Ge3PO4F3 in P1 | PBEsol | hole mass (harmonic mean over directions): 2.038 m_e
Al2Ga2N2PAs in Pm | HSE06 | calculated band gap: 0.0 eV
NaUO3 (sodium uranium oxide) in Pm-3m | PBEsol | lattice constant a: 4.254 Å | density: 6.663 g/cm³ | mean distance to the nearest neighbour: 2.303 Å [expt.: NaUO3 (orthorhombic CaTiO3 type, Pnma): density = 7.2 g/cm³ (X-ray density, X-ray powder diffraction)]
La2Ni2SnSiN2 in P4mm | PET-OMat-S (machine-learned potential) | volume: 17 Å³/atom
L12 Pt3Ag | LDA (remark: doubtful) | density of states within about 0.2 eV of the Fermi level: 0.951 states/eV per atom
SnPt2O6 (tin platinum oxide) in C2/m, under +1.5% shear between [001] and [010] | rev-vdW-DF2 (remark: doubtful) | hole mass (harmonic mean over directions): 2.170 m_e
Pb2H3Br in P-3m1 | PBEsol | volume: 17 Å³/atom
Zr5S4Se6 in C2/m | r²SCAN+D3(BJ) | hole mass (harmonic mean over directions): 0.417 m_e